{"formula": "ScGaO3", "sg": "Cm", "case": "under biaxial strain of -2.4% in the (010) plane, other dimensions fixed", "xc": "r2SCAN", "remark": "doubtful", "directionally averaged hole effective mass (harmonic mean) [m_e]": 1.969}
{"formula": "GeSi2N4", "sg": "Pm", "case": "(100) plane strained biaxially by -1.6%", "xc": "PBE+D3(BJ)", "remark": "doubtful", "directionally averaged hole effective mass (harmonic mean) [m_e]": 1.191}
{"formula": "orthorhombic Ca2Si", "sg": "Pnma", "case": "-3% uniaxial strain along [010]", "xc": "LDA (VWN)", "directionally averaged hole effective mass (harmonic mean) [m_e]": 0.457}
{"formula": "GeSi3O8", "sg": "Immm", "case": "(010) plane strained biaxially by +1.5%", "xc": "PBEsol", "directionally averaged hole effective mass (harmonic mean) [m_e]": 1.252, "E(ε) − E(0) [meV/atom]": 8.284, "average in-plane stress (tensile positive) [GPa]": 10.45}
{"formula": "LaLuO3", "sg": "P3m1", "xc": "PBEsol", "directionally averaged hole effective mass (harmonic mean) [m_e]": 1.149}
{"formula": "zinc-blende CdS", "case": "(111) plane strained biaxially by +3%", "experiment": "unstrained CdS (phase not stated): hole mass 0.8 m_e (weighted average)", "xc": "PBE", "directionally averaged hole effective mass (harmonic mean) [m_e]": 0.341, "E(ε) − E(0) [meV/atom]": 13.23, "average in-plane stress (tensile positive) [GPa]": 2.680}
{"formula": "Cs2ZnSeSO6", "sg": "R-3m", "case": "100% unlike-species pairs, R-3m ordering", "xc": "PBEsol", "remark": "doubtful", "directionally averaged hole effective mass (harmonic mean) [m_e]": 7.369}
{"formula": "rutile-type VF2", "case": "under biaxial strain of +1% in the (001) plane, other dimensions fixed", "xc": "PBE", "directionally averaged hole effective mass (harmonic mean) [m_e]": 3.479, "highest spin magnetic moment among all atomic sites [μB]": 2.700, "E(ε) − E(0) [meV/atom]": 0.950, "average in-plane stress (tensile positive) [GPa]": 1.924}
{"formula": "Sn3GeO4", "sg": "C2/m", "case": "at 4.5 GPa", "xc": "rev-vdW-DF2", "remark": "doubtful", "directionally averaged hole effective mass (harmonic mean) [m_e]": 1.371}
{"formula": "HfZr3O8", "sg": "P-4m2", "case": "+2.4% strain along the [110] axis, no transverse cell relaxation", "xc": "r2SCAN", "remark": "doubtful", "directionally averaged hole effective mass (harmonic mean) [m_e]": 1.441}
{"formula": "Pb2F2ClBr", "sg": "P4mm", "xc": "PBEsol", "directionally averaged hole effective mass (harmonic mean) [m_e]": 1.302}
{"formula": "Cs2NaAlCl6", "sg": "Fm-3m", "case": "under biaxial strain of -3% in the (001) plane, other dimensions fixed", "xc": "PBEsol", "remark": "doubtful", "directionally averaged hole effective mass (harmonic mean) [m_e]": 1.409, "E(ε) − E(0) [meV/atom]": 9.792}
{"formula": "BAlP2", "sg": "P3m1", "xc": "rev-vdW-DF2", "directionally averaged hole effective mass (harmonic mean) [m_e]": 0.415}
{"formula": "Mg3Cd4SeTe6", "sg": "Cm", "xc": "PBEsol+D3", "directionally averaged hole effective mass (harmonic mean) [m_e]": 0.296}
{"formula": "AgLi2F3", "sg": "Immm", "case": "at 4.5 GPa", "xc": "PBEsol", "directionally averaged hole effective mass (harmonic mean) [m_e]": 1.324}
{"formula": "pyrargyrite Ag3SbS3", "sg": "R3c", "case": "(0001) plane strained biaxially by -1.6%", "xc": "PBEsol", "directionally averaged hole effective mass (harmonic mean) [m_e]": 0.431, "E(ε) − E(0) [meV/atom]": 0.846, "average in-plane stress (tensile positive) [GPa]": -0.400}
{"formula": "matlockite-type BaFCl", "xc": "AM05", "directionally averaged hole effective mass (harmonic mean) [m_e]": 1.579}
{"formula": "PbBr2", "sg": "P42/mnm", "case": "(001) plane strained biaxially by -1%", "xc": "PBEsol", "directionally averaged hole effective mass (harmonic mean) [m_e]": 1.237, "E(ε) − E(0) [meV/atom]": 0.786, "average in-plane stress (tensile positive) [GPa]": -0.294}
{"formula": "In3Ga2AlP6", "sg": "Cm", "xc": "r2SCAN+D3(BJ)", "directionally averaged hole effective mass (harmonic mean) [m_e]": 0.287}
{"formula": "rock-salt BaO", "case": "at 4 GPa", "xc": "LDA", "directionally averaged hole effective mass (harmonic mean) [m_e]": 0.866}
{"formula": "Ba2TiSnO6", "sg": "P4/mmm", "case": "ε_[100] = +1%, uniaxial", "xc": "PBEsol", "directionally averaged hole effective mass (harmonic mean) [m_e]": 1.052, "E(ε) − E(0) [meV/atom]": 1.014, "axial stress under uniaxial loading (tensile positive) [GPa]": 2.596}
{"formula": "MgZnSn4O10", "sg": "Amm2", "case": "(001) plane strained biaxially by -2%", "xc": "PBEsol", "remark": "doubtful", "directionally averaged hole effective mass (harmonic mean) [m_e]": 1.476}
{"formula": "In2Ga3AlN6", "sg": "P3m1", "xc": "PBEsol", "remark": "doubtful", "directionally averaged hole effective mass (harmonic mean) [m_e]": 0.667}
{"formula": "Si2O3H2", "sg": "R-3", "xc": "rev-vdW-DF2", "remark": "doubtful", "directionally averaged hole effective mass (harmonic mean) [m_e]": 6.651}
{"formula": "InGa3S4", "sg": "P3m1", "xc": "PBE+D3(BJ)", "directionally averaged hole effective mass (harmonic mean) [m_e]": 0.364, "isotropic shear modulus μ (Hill approximation) [GPa]": 20.55, "Hill-averaged Young's modulus [GPa]": 51.21, "elastic stiffness c11 [GPa]": 99.64, "elastic stiffness c12 [GPa]": 28.86}
{"formula": "GeSiO4", "sg": "C2/m", "case": "at 1.5 GPa", "xc": "vdW-DF-cx", "directionally averaged hole effective mass (harmonic mean) [m_e]": 1.274}
{"formula": "Sc2InGaO6", "sg": "R3", "xc": "GLLB-SC", "remark": "doubtful", "directionally averaged hole effective mass (harmonic mean) [m_e]": 2.547}
{"formula": "Cd3SeTe2", "sg": "P3m1", "case": "ε_[1-100] = +0.5%, uniaxial", "xc": "PBE", "remark": "doubtful: the gap is so narrow that the bands may be inverted", "directionally averaged hole effective mass (harmonic mean) [m_e]": 0.107}
{"formula": "HfZr2S5Se", "sg": "P3m1", "case": "+2.25% shear, axes [1-100] and [11-20]", "xc": "PBE+D3(BJ)", "remark": "doubtful: the gap is so narrow that the bands may be inverted", "directionally averaged hole effective mass (harmonic mean) [m_e]": 0.293}
{"formula": "SnGeN2", "sg": "Ima2", "case": "(001) plane strained biaxially by -0.5%", "xc": "PBE", "directionally averaged hole effective mass (harmonic mean) [m_e]": 0.625, "E(ε) − E(0) [meV/atom]": 0.551, "average in-plane stress (tensile positive) [GPa]": -1.132}
{"formula": "Sc2InAl2N5", "sg": "R-3m", "case": "+1.5% shear, axes [11-20] and [1-100]", "xc": "PBE", "directionally averaged hole effective mass (harmonic mean) [m_e]": 0.630, "E(ε) − E(0) [meV/atom]": 1.052, "σ_shear [GPa]": 2.120}
{"formula": "PbCdS2", "sg": "P3m1", "case": "at 0.5 GPa", "xc": "WC", "directionally averaged hole effective mass (harmonic mean) [m_e]": 0.759}